ReZr/a-SiO2
functional: r2SCAN with HSE06 band edges
remark: a learned potential made the glass; doubtful
hole Schottky barrier: 5.58 eV

LiF(100) deposited on BaWO4(001)
functional: r2SCAN+rVV10
work of separation: 0.464 J m-2
shortest interatomic distance across the interface: 2.15 angstrom
interface dipole potential: -0.148 eV

ScSe(100) deposited on KF(100), fit 2
functional: r2SCAN+rVV10
remark: this method failed a lab check: work of separation
work of separation: 0.218 J m-2

InAs/In0.6875Al0.3125As on AlSb(001)
functional: HSE06 + spin-orbit coupling
conduction band discontinuity ΔE_c (positive if higher in In0.6875Al0.3125As): 0.379 eV
valence band discontinuity ΔE_v (positive if higher in InAs): 0.0365 eV
calculated energy gap of InAs: 0.175 eV
calculated energy gap of In0.6875Al0.3125As: 0.591 eV

CuZn2PS in P42/nmc, no. 137
functional: r²SCAN
epitaxial strain on silicon (001) at the optimal symmetry-conserving lattice match: 1.9 %
minimum coincidence cell area A_min on Si(001) (misfit ≤ 2%): 59 Å²
in-plane strain for the best simple symmetry-conserving match to the silicon (001) substrate: 1.9 %
lattice mismatch strain with Si(001) at the best simple match: 1.9 %

YSF(10-10)/K2MgH4(001)
functional: r2SCAN+rVV10 with HSE06 band edges
valence band discontinuity ΔE_v (positive if higher in YSF): -1.90 eV
conduction band discontinuity ΔE_c (positive if higher in YSF): -2.97 eV

ScAl3(100) deposited on PbZrO3(001)
functional: r2SCAN+rVV10
shortest interatomic distance across the interface: 2.00 angstrom
interface dipole potential: 1.30 eV

TaS2(0001) deposited on Nb2AlC(0001), fit 2
functional: r2SCAN+rVV10
work of separation: 2.97 J m-2
shortest interatomic distance across the interface: 2.44 angstrom
junction contact potential: 1.36 eV

InIr/a-Al2O3
functional: r2SCAN with HSE06 band edges
remark: a learned potential made the glass; doubtful
hole Schottky barrier: 4.14 eV

Sc4VCr7B8C4 in Amm2, no. 38
functional: r²SCAN
volume per atom: 10 Å³/atom

BaO(100) deposited on AlInP2(100) [zincblende (110)]
functional: r2SCAN+rVV10
work of separation: 1.01 J m-2
shortest interatomic distance across the interface: 1.77 angstrom
interface dipole potential: -2.97 eV

Si1−xSnx (x = 0.09375)/Si1−xGex (x = 0.09375) interface, (001) orientation, at the in-plane lattice constant of Si0.75Ge0.25
functional: HSE06 + spin-orbit coupling
conduction band discontinuity ΔE_c (positive if higher in Si0.90625Ge0.09375): -0.0562 eV
valence band discontinuity ΔE_v (positive if higher in Si0.90625Sn0.09375): 0.225 eV
calculated energy gap of Si0.90625Sn0.09375: 0.818 eV
calculated energy gap of Si0.90625Ge0.09375: 0.986 eV